compound, method, remark, result
"Sb–Te–Se glass (16 at.% Sb, 34 at.% Te and 50 at.% Se)", r2SCAN+rVV10, a learned potential made the glass, harmonic c_V at 100 K 0.194 J g⁻¹ K⁻¹; harmonic c_V at 150 K 0.218 J g⁻¹ K⁻¹; harmonic c_V at 200 K 0.228 J g⁻¹ K⁻¹; harmonic c_V at 250 K 0.234 J g⁻¹ K⁻¹; harmonic c_V at 300 K 0.236 J g⁻¹ K⁻¹; harmonic c_V at 400 K 0.240 J g⁻¹ K⁻¹
amorphous Sn52Ge30In18 oxide, r2SCAN+rVV10, a learned potential made the glass, harmonic c_V at 500 K 0.476 J g⁻¹ K⁻¹; harmonic c_V at 600 K 0.493 J g⁻¹ K⁻¹
ZrTeOx glass (Zr:Te = 39:61), r2SCAN+rVV10, a learned potential made the glass, harmonic c_V at 500 K 0.462 J g⁻¹ K⁻¹; harmonic c_V at 600 K 0.477 J g⁻¹ K⁻¹
amorphous Hf48Ba40Ti12 oxide, r2SCAN+rVV10, a learned potential made the glass, harmonic c_V at 500 K 0.344 J g⁻¹ K⁻¹; harmonic c_V at 600 K 0.354 J g⁻¹ K⁻¹
Al₀.₆Ti₀.₄Ox glass, r2SCAN+rVV10, a learned potential made the glass, harmonic c_V at 100 K 0.223 J g⁻¹ K⁻¹; harmonic c_V at 150 K 0.387 J g⁻¹ K⁻¹; harmonic c_V at 200 K 0.529 J g⁻¹ K⁻¹; harmonic c_V at 250 K 0.641 J g⁻¹ K⁻¹; harmonic c_V at 300 K 0.729 J g⁻¹ K⁻¹; harmonic c_V at 400 K 0.846 J g⁻¹ K⁻¹
"Ge–Te–S glass (15 at.% Ge, 35 at.% Te and 50 at.% S)", r2SCAN+rVV10, a learned potential made the glass, harmonic c_V at 500 K 0.337 J g⁻¹ K⁻¹; harmonic c_V at 600 K 0.340 J g⁻¹ K⁻¹
"Si–Se–S glass (21 at.% Si, 21 at.% Se and 58 at.% S)", r2SCAN+rVV10, a learned potential made the glass, harmonic c_V at 100 K 0.298 J g⁻¹ K⁻¹; harmonic c_V at 150 K 0.385 J g⁻¹ K⁻¹; harmonic c_V at 200 K 0.447 J g⁻¹ K⁻¹; harmonic c_V at 250 K 0.489 J g⁻¹ K⁻¹; harmonic c_V at 300 K 0.518 J g⁻¹ K⁻¹; harmonic c_V at 400 K 0.552 J g⁻¹ K⁻¹
"Si₀.₉₃₅N₀.₀₆₅:H glass (23 at.% H, density 2.150 g/cm³)", r2SCAN+rVV10, a learned potential made the glass, harmonic c_V at 100 K 0.303 J g⁻¹ K⁻¹; harmonic c_V at 150 K 0.476 J g⁻¹ K⁻¹; harmonic c_V at 200 K 0.617 J g⁻¹ K⁻¹; harmonic c_V at 250 K 0.724 J g⁻¹ K⁻¹; harmonic c_V at 300 K 0.802 J g⁻¹ K⁻¹; harmonic c_V at 400 K 0.905 J g⁻¹ K⁻¹
"Si-Mg-O-N glass (cation ratio Si:Mg = 68:32, N/(N+O) = 0.48)", r2SCAN+rVV10, a learned potential made the glass, harmonic c_V at 500 K 0.997 J g⁻¹ K⁻¹; harmonic c_V at 600 K 1.06 J g⁻¹ K⁻¹
Si–Se glass (24 at.% Si and 76 at.% Se), r2SCAN+rVV10, a learned potential made the glass, harmonic c_V at 500 K 0.359 J g⁻¹ K⁻¹; harmonic c_V at 600 K 0.364 J g⁻¹ K⁻¹
"Na₂O-SiO₂ glass (33.9 mol% Na₂O, balance SiO₂)", r2SCAN+rVV10, a learned potential made the glass, harmonic c_V at 100 K 0.377 J g⁻¹ K⁻¹; harmonic c_V at 150 K 0.545 J g⁻¹ K⁻¹; harmonic c_V at 200 K 0.670 J g⁻¹ K⁻¹; harmonic c_V at 250 K 0.768 J g⁻¹ K⁻¹; harmonic c_V at 300 K 0.845 J g⁻¹ K⁻¹; harmonic c_V at 400 K 0.958 J g⁻¹ K⁻¹
"Co–Ti–Zr–Hf glass (61 at.% Co, 18 at.% Ti, 11 at.% Zr and 10 at.% Hf)", r2SCAN meta-GGA, a learned potential made the glass, harmonic c_V at 500 K 0.336 J g⁻¹ K⁻¹; harmonic c_V at 600 K 0.338 J g⁻¹ K⁻¹
amorphous Si52La25Ba23 oxide, r2SCAN+rVV10, a learned potential made the glass, harmonic c_V at 500 K 0.522 J g⁻¹ K⁻¹; harmonic c_V at 600 K 0.546 J g⁻¹ K⁻¹
amorphous Sn42Ga38Zn20 oxide, r2SCAN+rVV10, a learned potential made the glass, harmonic c_V at 500 K 0.504 J g⁻¹ K⁻¹; harmonic c_V at 600 K 0.521 J g⁻¹ K⁻¹
amorphous Si63Zn37 oxide, r2SCAN+rVV10, a learned potential made the glass, harmonic c_V at 500 K 0.790 J g⁻¹ K⁻¹; harmonic c_V at 600 K 0.833 J g⁻¹ K⁻¹
amorphous Mo68Ni18P14, r2SCAN meta-GGA, a learned potential made the glass, harmonic c_V at 100 K 0.177 J g⁻¹ K⁻¹; harmonic c_V at 150 K 0.232 J g⁻¹ K⁻¹; harmonic c_V at 200 K 0.261 J g⁻¹ K⁻¹; harmonic c_V at 250 K 0.277 J g⁻¹ K⁻¹; harmonic c_V at 300 K 0.286 J g⁻¹ K⁻¹; harmonic c_V at 400 K 0.297 J g⁻¹ K⁻¹
amorphous Fe66Nb20B14, r2SCAN meta-GGA, a learned potential made the glass, harmonic c_V at 100 K 0.220 J g⁻¹ K⁻¹; harmonic c_V at 150 K 0.299 J g⁻¹ K⁻¹; harmonic c_V at 200 K 0.343 J g⁻¹ K⁻¹; harmonic c_V at 250 K 0.370 J g⁻¹ K⁻¹; harmonic c_V at 300 K 0.388 J g⁻¹ K⁻¹; harmonic c_V at 400 K 0.407 J g⁻¹ K⁻¹
indium tin zinc oxide glass (In₀.₅₄Sn₀.₃Zn₀.₁₆O₁.₅₇), r2SCAN+rVV10, a learned potential made the glass, harmonic c_V at 100 K 0.169 J g⁻¹ K⁻¹; harmonic c_V at 150 K 0.245 J g⁻¹ K⁻¹; harmonic c_V at 200 K 0.304 J g⁻¹ K⁻¹; harmonic c_V at 250 K 0.346 J g⁻¹ K⁻¹; harmonic c_V at 300 K 0.377 J g⁻¹ K⁻¹; harmonic c_V at 400 K 0.415 J g⁻¹ K⁻¹
Ta₀.₅₄Ti₀.₃₆Hf₀.₁Ox glass, r2SCAN+rVV10, a learned potential made the glass, harmonic c_V at 500 K 0.423 J g⁻¹ K⁻¹; harmonic c_V at 600 K 0.439 J g⁻¹ K⁻¹
Al₀.₆₂Si₀.₂₈Zr₀.₁Ox glass, r2SCAN+rVV10, a learned potential made the glass, harmonic c_V at 100 K 0.226 J g⁻¹ K⁻¹; harmonic c_V at 150 K 0.379 J g⁻¹ K⁻¹; harmonic c_V at 200 K 0.511 J g⁻¹ K⁻¹; harmonic c_V at 250 K 0.619 J g⁻¹ K⁻¹; harmonic c_V at 300 K 0.706 J g⁻¹ K⁻¹; harmonic c_V at 400 K 0.830 J g⁻¹ K⁻¹
"Si₀.₆₇₆N₀.₃₂₄:H glass (29 at.% H, density 2.464 g/cm³)", r2SCAN+rVV10, a learned potential made the glass, harmonic c_V at 500 K 1.07 J g⁻¹ K⁻¹; harmonic c_V at 600 K 1.15 J g⁻¹ K⁻¹
"Fe–Co–B–C glass (57 at.% Fe, 21 at.% Co, 17 at.% B and 5 at.% C)", r2SCAN meta-GGA, a learned potential made the glass, harmonic c_V at 100 K 0.236 J g⁻¹ K⁻¹; harmonic c_V at 150 K 0.333 J g⁻¹ K⁻¹; harmonic c_V at 200 K 0.393 J g⁻¹ K⁻¹; harmonic c_V at 250 K 0.431 J g⁻¹ K⁻¹; harmonic c_V at 300 K 0.457 J g⁻¹ K⁻¹; harmonic c_V at 400 K 0.487 J g⁻¹ K⁻¹
amorphous Co60B28C6W6, r2SCAN meta-GGA, a learned potential made the glass, harmonic c_V at 500 K 0.458 J g⁻¹ K⁻¹; harmonic c_V at 600 K 0.469 J g⁻¹ K⁻¹
amorphous Al61Li20Sr19 oxide, r2SCAN+rVV10, a learned potential made the glass, harmonic c_V at 500 K 0.875 J g⁻¹ K⁻¹; harmonic c_V at 600 K 0.915 J g⁻¹ K⁻¹
Hf₀.₅₄Nb₀.₂₄Zr₀.₂₂Ox glass, r2SCAN+rVV10, a learned potential made the glass, harmonic c_V at 100 K 0.138 J g⁻¹ K⁻¹; harmonic c_V at 150 K 0.209 J g⁻¹ K⁻¹; harmonic c_V at 200 K 0.265 J g⁻¹ K⁻¹; harmonic c_V at 250 K 0.308 J g⁻¹ K⁻¹; harmonic c_V at 300 K 0.339 J g⁻¹ K⁻¹; harmonic c_V at 400 K 0.378 J g⁻¹ K⁻¹
Zn₀.₃₃Ga₀.₃In₀.₂₃Al₀.₁₄Ox glass, r2SCAN+rVV10, a learned potential made the glass, harmonic c_V at 500 K 0.553 J g⁻¹ K⁻¹; harmonic c_V at 600 K 0.572 J g⁻¹ K⁻¹
Si₃N₂ glass (density 2.467 g/cm³), r2SCAN+rVV10, a learned potential made the glass, harmonic c_V at 500 K 0.923 J g⁻¹ K⁻¹; harmonic c_V at 600 K 0.972 J g⁻¹ K⁻¹
Ti₀.₇₄Ta₀.₁₉Ba₀.₀₇Ox glass, r2SCAN+rVV10, a learned potential made the glass, harmonic c_V at 500 K 0.596 J g⁻¹ K⁻¹; harmonic c_V at 600 K 0.618 J g⁻¹ K⁻¹
amorphous Al76Ti24 oxide, r2SCAN+rVV10, a learned potential made the glass, harmonic c_V at 100 K 0.219 J g⁻¹ K⁻¹; harmonic c_V at 150 K 0.388 J g⁻¹ K⁻¹; harmonic c_V at 200 K 0.536 J g⁻¹ K⁻¹; harmonic c_V at 250 K 0.655 J g⁻¹ K⁻¹; harmonic c_V at 300 K 0.749 J g⁻¹ K⁻¹; harmonic c_V at 400 K 0.875 J g⁻¹ K⁻¹
"Ta–Hf–N glass (60 at.% Ta, 35 at.% Hf and 5 at.% N)", r2SCAN meta-GGA, a learned potential made the glass; some cells are partly ordered, harmonic c_V at 500 K 0.143 J g⁻¹ K⁻¹; harmonic c_V at 600 K 0.143 J g⁻¹ K⁻¹
"Cu–La–Al glass (64 at.% Cu, 23 at.% La and 13 at.% Al)", r2SCAN meta-GGA, a learned potential made the glass, harmonic c_V at 100 K 0.235 J g⁻¹ K⁻¹; harmonic c_V at 150 K 0.278 J g⁻¹ K⁻¹; harmonic c_V at 200 K 0.297 J g⁻¹ K⁻¹; harmonic c_V at 250 K 0.307 J g⁻¹ K⁻¹; harmonic c_V at 300 K 0.313 J g⁻¹ K⁻¹; harmonic c_V at 400 K 0.319 J g⁻¹ K⁻¹
HfLuOx glass (Hf:Lu = 82:18), r2SCAN+rVV10, a learned potential made the glass, harmonic c_V at 100 K 0.115 J g⁻¹ K⁻¹; harmonic c_V at 150 K 0.170 J g⁻¹ K⁻¹; harmonic c_V at 200 K 0.212 J g⁻¹ K⁻¹; harmonic c_V at 250 K 0.244 J g⁻¹ K⁻¹; harmonic c_V at 300 K 0.267 J g⁻¹ K⁻¹; harmonic c_V at 400 K 0.296 J g⁻¹ K⁻¹